Computed values

According to rev-vdW-DF2//r²SCAN+rVV10, the etch step (*O)2SiF2 + Cl2(g) → (*O)SiClF2 + *OCl (Cl2 breaking the Si-O back bond; once the site has reacted with 1 HF) on a-SiO2 with an areal fluorine density of 4.1×10¹⁴ cm⁻² (Si site with initial d(Si–F) = 1.56, 1.57 Å and d(Si–O) = 1.60, 1.60 Å, 1.45 nm² supercell) (remark: not checked against measurements; one patch of a glass that a learned potential made; one site of one small amorphous model; the surface is metastable, as it has a lower form) has an adsorption energy before reaction (negative if bound) of -0.24 eV, a reaction energy (from the separated reactants to the product) of 1.31 eV and a reaction energy (from the separated reactants to the product, at the best site found) of 0.99 eV. At the r²SCAN+rVV10 level, the reaction GaCl3(g) + H* → GaCl2* + HCl(g) (exchange with a surface group; the two bonds swap partners) at a surface Ge atom on Ge(110):H (1.36 nm² supercell) (remark: not checked against measurements) shows an adsorption energy before reaction (negative if bound) of -0.71 eV, a reaction energy (from the separated reactants to the separated products) of 0.08 eV, a reaction energy (from the separated reactants to the adsorbed products, before desorption) of -0.21 eV and a desorption energy of the gaseous product of 0.29 eV.